crystal  symmetry  system  functional  maximum local spin moment [μB]
InMn₂CuS₄  I4̄2m, No. 121  keeping the CuMn₂InSe₄ lattice  DFT (PBEsol)  4.182
C₁₂H₁₁Cl₃CoN₆  P1̄, No. 2  P = 0.5 GPa  RS-DDH  2.571
Y6IrO12  R-3  +4.5% uniaxial strain along [0001], other dimensions held  HSE06 hybrid DFT  1.765
VCsAs₂O₇  C2, No. 5  +4.5% (010) biaxial strain  vdW-DF-cx  1.808